clean silicon (111) surface with its 2×2 adatom–rest-atom reconstruction, O atom (bonded to H and C, and to Si of the surface) of intact adsorbed EtOH, coverage 0.65 × 10¹⁴ cm⁻² / HSE06 ΔSCF on r²SCAN+rVV10 geometries (remark: the real surface's full reconstruction is left out) / core-level O 1s binding energy (from the vacuum level of the adsorbate-free surface, calibrated to one measured line) 539.55 eV